Computed values

We ran LAK on r2SCAN geometries on an O atom (bonded to 3 In; 3.81 Å from the defect) at interstitial H (charge +1; as a hydroxyl; nearest metals In at 2.5 Å, In at 2.6 Å, In at 2.7 Å, In at 2.8 Å and In at 2.9 Å) in amorphous In2O3 (remark: such values missed their lab check; a learned potential made the glass) and found that its quadrupole coupling C_Q of ¹⁷O is 4.09 MHz.